Computed values

## bare TiN(100), reaction MoO2Br2 → MoO2Br* + Br* at a full inhibitor layer of acetylacetone (enol) (bound by Hacac → C5H7O2* + ½ H2; 3.4 per nm²), less one molecule per cell,, 1.78 nm² cell, gas at 10 Pa
transition-state theory on rev-vdW-DF2//r2SCAN+rVV10 results
remark: not checked against measurements; from a constrained structure, not a true saddle; the top may be a constrained point on the way into the layer; with estimated vibrations
log10 of the reverse rate constant in s⁻¹ (400 °C): -11.4
log10 of the reaction probability per collision (400 °C): -1.0

## In-Ga-Zn oxide (amorphous, 3:1:1 metal atomic ratio), O atom (bonded to 3 In and 1 Ga; 3.16 Å from the defect) at an O vacancy (charge +2; the missing O was bonded to 2 In and 1 Ga; nearest metals Ga at 1.9 Å, In at 2.2 Å, In at 2.2 Å, In at 3.4 Å and In at 3.8 Å)
r²SCAN results
remark: not checked against measurements; a learned potential made the glass; includes a lasting rearrangement of the glass; without the cell's charged background, about 0.2 eV higher per unit of positive charge; with the core hole its sign may differ
initial-state O 1s binding-energy shift (relative to its element's mean in the defect-free film): 1.16 eV
initial-state O 1s binding-energy shift (relative to the same atom without the defect): 0.30 eV

## hydroxylated (-111) face of monoclinic-phase ZrO2 bearing 4.5 bridging OH groups per square nanometer, C atom (bonded to O and Mo; one of 6 alike) of intact adsorbed Mo(CO)6, θ = 0.75 nm⁻²
r2SCAN ΔSCF on r2SCAN+rVV10 geometries results
remark: its lab check passed, but had no case like this; less sure, as electrons probably drifted into a level that the hole pulls down
core-level C 1s binding energy (from the vacuum level of the adsorbate-free surface, calibrated to one measured line): 292.79 eV

## dried non-crystalline SiO2 with strained, surface-exposed Si and an areal density of 1.4 free OH per nm², band of the antisymmetric C-H stretch of CH3 bonded to Si (6 modes per cell) at the reacting site after the step O-H* + SiMe3(NMe2) → O-SiMe3* + HNMe2, slab model with a cell area of 1.5 nm²
rev-vdW-DF2 results
remark: such values missed their lab check in r2SCAN+rVV10; one small patch, and a learned potential made the glass; the product may have lower forms
harmonic wavenumber (intensity-weighted mean): 3014 cm-1